Computed values

formula	space group	system	theory	spin-up minus spin-down electron count in the atom's Voronoi cell [electrons]
magnesia	Fm$\bar{3}$m, No. 225	P$_{\mathrm{O}}$, charge +1, spin 1, about D3d symmetry, nucleus: P with 6 Mg at 2.35 Å, part of the defect and with the most spin	DD-PBE0 on HSE06 geometries	1.200